## a shorted capacitor of wurtzite Al0.67Sc0.33N (0001) between Ta(111) electrodes, 8 cation planes thick, ordered alloy with zigzag chains of the rarer cation, bcc Ta strained to fit the film, single domain, at the interface that the polarization points toward
r2SCAN+rVV10 results
remark: not checked against measurements; the electrode is strained by up to 5.3%; an electrode reconstructed; an interface reacted
Sc(film)–Ta(electrode) contacts per unit interface area: 18.1 per nm²
shortest Sc(film)–Ta(electrode) distance: 2.68 angstrom
average Sc(film)–Ta(electrode) bond length: 3.49 angstrom

## a shorted capacitor of wurtzite Ga0.67Sc0.33N (0001) between N-ended TaN(111) electrodes, 8 cation planes thick, ordered alloy with zigzag chains of the rarer cation, rock-salt TaN strained to fit the film, abrupt single-domain model, at the interface that the polarization points away from
r2SCAN+rVV10 results
remark: not checked against measurements; the electrode is strained by up to 6.5%; an electrode reconstructed
Sc(film)–Ta(electrode) contacts per unit interface area: 7.0 per nm²
shortest Sc(film)–Ta(electrode) distance: 3.23 angstrom
average Sc(film)–Ta(electrode) bond length: 3.23 angstrom
Ga(film)–Ta(electrode) contacts per unit interface area: 14.1 per nm²
shortest Ga(film)–Ta(electrode) distance: 3.29 angstrom
average Ga(film)–Ta(electrode) bond length: 3.32 angstrom